r2SCAN run on trigonal zinc oxide (ZnO) (P3m1, No. 156) finished: strongest infrared line = 395 cm-1, strongest infrared line's intensity = 661 km/mol, total infrared intensity = 1011 km/mol, highest polar longitudinal frequency = 564 cm-1; vs measured: ZnO (wurtzite, P63mc): zone-centre LO phonon = 583 cm⁻¹ (E1, bulk sample, Raman spectroscopy)
r2SCAN run on trigonal CaIr₂O₆ (P-31m, No. 162) finished: volume = 12.9 Å³/atom